Computed values

Within PET-OMat-S (machine-learned potential), Ti substituting for Hf in HfZr3CN3 in Pmmm (1 in 4) is found to have an energy of substitution of 0.57 eV.